We ran PBEsol on HSE06 geometries on a pair made of substitutional Y on the Hf site and substitutional F on the O site in polar orthorhombic HfO2 [No. 29] (charge +1, spin 1/2, on the O site with 3 Hf at a mean 2.10 Å, about C1 symmetry, nucleus: O with 2 Hf at 2.12 to 2.17 Å, 1 Y at 2.36 Å and 1 O at 2.39 Å, with the most spin) (remark: the electron may be partly the host's own) and found that its ¹⁷O hyperfine coupling (A_xx + A_yy + A_zz)/3 is -23.9 MHz, its anisotropic ¹⁷O hyperfine coupling constant b (A∥ = a + 2b) is -70.2 MHz, its ¹⁷O C_Q is -6.96 MHz and its net unpaired spin inside the atomic Voronoi polyhedron is 0.464 electrons.

When a pair made of a H interstitial and substitutional Si on the Al site in rhombohedral LaAlO3 [No. 167] (charge 0, C1 symmetry, local vibrational mode: the 2nd highest of 3) is calculated with RPBE at r2SCAN's lattice (remark: may depend on the cell's size and k-points), the mode frequency (harmonic) is 1317 cm^-1.